Simulation summary

Task: estimate the r2SCAN+rVV10 result for Mo(NtBu)2(NMe2)2 adsorbed on amorphous SiO2 with 2.1 OSiMe3 and 2.1 OH per nm² (molecular adsorption, coverage 0.69 nm⁻²) (remark: not checked against measurements; one small patch, and a learned potential made the glass; the surface is metastable, as it has a lower form).
Answer: E_ads (negative for stable adsorption) -0.99 eV

Q: What does r2SCAN+rVV10 give for atomic Cl adsorbed on amorphous Si3N4 with 4.3 NH2 and 4.3 NH per nm² (coverage 0.86 per nm²) (remark: not checked against measurements; one small patch, and a learned potential made the glass; the surface is metastable, as it has a lower form; a bond of the surface opens)?
A: The E_ads (negative for stable adsorption) is -2.45 eV and the adsorption energy referenced to half a gas-phase Cl₂ molecule is -1.14 eV.

Q: What does RPBE-D3//r2SCAN+rVV10 give for BCl₃ adsorbed on H-terminated Ge(100)-(2×1) with one H per dimer atom (molecular adsorption, coverage 0.78 nm⁻²) (remark: not checked against measurements)?
A: The E_ads (negative for stable adsorption) is -0.32 eV.

Q: What does r2SCAN+rVV10 give for trimethyl(pyrrolidino)silane adsorbed on hydroxylated α-Al2O3(0001), with 15.3 bridging OH per nm² (molecular adsorption, coverage 0.73 nm⁻²) (remark: not checked against measurements)?
A: The E_ads (negative for stable adsorption) is -0.89 eV.

Task: estimate the RPBE//rev-vdW-DF2 result for the cyclo-CH(CH₃)CH₂CH₂CH₂CH₂ adsorption structure on Ir(111) (remark: the same calculation in rev-vdW-DF2 missed its lab check).
Answer: adsorption energy (negative values indicate binding) 0.41 eV and formation energy relative to CH₄(g) and H₂(g) 5.26 eV

Q: What does rev-vdW-DF2//r2SCAN+rVV10 give for atomic Cl adsorbed on fluorinated monoclinic HfO2(001), with 7.6 bridging F per nm² (coverage of 0.95 nm⁻²) (remark: not checked against measurements; one of several forms of this termination; the surface is metastable, as it has a lower form)?
A: The E_ads (negative for stable adsorption) is -1.17 eV and the adsorption energy referenced to half a gas-phase Cl₂ molecule is 0.25 eV.

Task: estimate the optB88-vdW//rev-vdW-DF2 result for N(CH3)3 adsorbed on Rh(111) precovered with 9.9 AlCl per nm² (1.01 nm² cell) (remark: the same calculation in rev-vdW-DF2 missed its lab check on clean surfaces).
Answer: adsorption energy (negative values indicate binding) -0.52 eV

Task: estimate the r2SCAN+rVV10 result for Co(CO)₃(NO) on 2×1-reconstructed Si₀.₅Ge₀.₅(100) with both atoms of each dimer capped by one H (molecular adsorption, coverage 0.82 nm⁻²) (remark: not checked against measurements; one random arrangement of the alloy).
Answer: E_ads (negative for stable adsorption) -0.34 eV